At the r²SCAN level, Nb₂Sn₃S₇Se₃ in No. 8 (remark: doubtful: it includes the strain energy of another functional's geometry) shows a formation energy of -0.69 eV per atom. At the PBEsol level, Ga₅AlAs₂Sb₄ in No. 6 shows a formation energy of -0.17 eV per atom. According to HSE06, ScMoCr₄ in No. 216 has a formation energy of 0.82 eV per atom. At the LDA level, FeMnCo2Ni8 in P-31m (remark: doubtful: it includes the strain energy of another functional's geometry) shows a formation energy of 0.05 eV per atom. According to optB88-vdW, Y₂SSeH₂ in No. 164 (remark: doubtful: it includes the strain energy of another functional's geometry) has a formation energy of -1.66 eV per atom. At the MACE-MPA-0 (machine-learned potential) level, V4CuAgGa2 in Pm shows a formation energy of -0.04 eV per atom. According to HSE06, Co₂NiRu₅Ge₂Si₆ in No. 1 (remark: doubtful: it includes the strain energy of another functional's geometry) has a formation energy of -0.56 eV per atom. At the rev-vdW-DF2 level, Cu₂VSe₃S in No. 8 shows a formation energy of -0.43 eV per atom.